DFT results

tetragonal perovskite lead(II) titanate, ruthenium on the lead site (Ru_{Pb}) by DD-RSH-CAM (remark: a further charge may be stable) → highest stable charge 4 e, lowest stable charge -2 e
wurtzite GaN (P63mc), interstitial Mg by r2SCAN with HSE06 band edges (remark: a further charge may be stable; a lower state may be missing) → highest stable charge 2 e, lowest stable charge 0.00 e
ordered In0.125Al0.875N (Cm), boron on the indium site (B_{In}), alloy with an ordered atomic arrangement by r2SCAN with HSE06 band edges (remark: a charge may not be stable) → highest stable charge 1 e, lowest stable charge 0.00 e
zinc-blende indium monoarsenide (F-43m), silicon on the indium site (Si_{In}) by DD-RSH-CAM (remark: this method missed its lab check) → highest stable charge 1 e, lowest stable charge 0.00 e
zinc-blende aluminium antimonide, sodium in an interstitial position (Na_{i}) by r2SCAN+rVV10 with HSE06 band edges (remark: a lower state may be missing) → highest stable charge 1 e, lowest stable charge 0.00 e
ferroelectric lithium metatantalate (R3c), tin on the tantalum site (Sn_{Ta}) by HSE06 (remark: not checked against measurements) → highest stable charge 3 e, lowest stable charge -1 e
4H-carborundum, boron on the carbon site (B_{C}), Wyckoff 2a site, 4-fold coordinated by Si, mean neighbour distance 1.89 Å by HSE06 (remark: a charge may not be stable; not checked against measurements) → highest stable charge 1 e, lowest stable charge -1 e
single-atom Au adsorbate on free-standing puckered SnS monolayer by HSE06 → highest stable charge 1 e, lowest stable charge -1 e
cristobalite-like germanium(IV) selenide (I-42d), phosphorus on the selenium site (P_{Se}) by DD-RSH-CAM (remark: this method missed its lab check) → highest stable charge 1 e, lowest stable charge -1 e
2H-moly disulfide, potassium on the molybdenum site (K_{Mo}) by HSE06 → highest stable charge 0.00 e
anatase titanium(IV) oxide, copper in an interstitial position (Cu_{i}) by HSE06 (remark: a further charge may be stable; a lower state may be missing; this method missed its lab check) → highest stable charge 3 e, lowest stable charge 0.00 e
a vacancy of W in free-standing monolayer 2H-WTe2 by dielectric-dependent range-separated hybrid r2SCAN (remark: a charge is only barely stable) → highest stable charge 1 e, lowest stable charge -2 e